{"compound": "BiLiK₂", "space_group": "Cmcm", "method": "r2SCAN+rVV10", "m_e* along a [m_e]": 0.15, "electron effective mass m_e* along the c direction [m_e]": 0.15, "electron effective mass along b [m_e]": 0.16}
{"compound": "C₁₃H₁₂N₄O", "space_group": "P-1", "method": "r2SCAN+rVV10", "density-of-states mass of conduction electrons [m_e]": 4.6, "CB effective density of states at room temperature [cm⁻³]": 2.5e+20, "energy of the next conduction band above the lowest one [eV]": 0.05, "hole eff. mass [m_e]": 12, "effective hole mass for density of states calculations [m_e]": 7.0, "effective density of states at the valence band edge at room temperature [cm⁻³]": 4.7e+20}
{"compound": "MnCuS₂", "space_group": "I-42d", "method": "DFT-r2SCAN", "Drude plasma frequency [eV]": 3.52, "rms Fermi velocity ⟨v_F²⟩^(1/2) [×10⁵ m/s]": 4.48, "ρ·λ [×10⁻¹⁶ Ω m²]": 19.5, "minimum plasma frequency [eV]": 3.42, "plasma frequency along the direction where it is highest [eV]": 3.71, "product of resistivity and electron mean free path along the most favourable axis [×10⁻¹⁶ Ω m²]": 18.5}
{"compound": "AlCuNb", "space_group": "I4mm", "method": "DFT-r2SCAN", "ratio of absorption cross-section to particle volume for a small sphere suspended in water at wavelengths of 400 to 700 nm [μm²/μm³]": 11, "ratio of absorption cross-section to particle volume for a small sphere suspended in water at wavelengths of 700 to 1350 nm [μm²/μm³]": 4.5}
{"compound": "Cu₆SrAs₄", "space_group": "I4/mmm", "method": "DFT-r2SCAN", "volume [Å3/atom]": 16.7}
{"compound": "SnAuV₂", "space_group": "I4/mmm", "method": "DFT-r2SCAN", "average spin moment per V atom including induced moments [μB]": 2.16}
{"compound": "Cu2Au7", "space_group": "P-62m", "method": "DFT-r2SCAN", "Fermi-level DOS including spin-orbit effects [per eV per atom]": 0.28}
{"compound": "CrPS₄", "space_group": "C2/m", "method": "r2SCAN+rVV10", "average spin moment per Cr atom including induced moments [μB]": 3}
{"compound": "IrCa₆Te₂", "space_group": "P-62m", "method": "r2SCAN+rVV10", "Fermi-level DOS including spin-orbit effects [per eV per atom]": 0.29}
{"compound": "CoFeTi₆", "space_group": "I4/mmm", "method": "DFT-r2SCAN", "magnetization M [μB/atom]": 0.03}
{"compound": "Nb₄Ti₂C₃Sb₃", "space_group": "C2/c", "method": "DFT-r2SCAN", "volume [Å3/atom]": 15.7}
{"compound": "ZrHf₂Sc₂", "space_group": "R-3m", "method": "DFT-r2SCAN", "closest Hf–Hf contact distance [Å]": 3.08, "closest Sc–Sc contact distance [Å]": 3.20, "closest Zr–Zr contact distance [Å]": 3.20}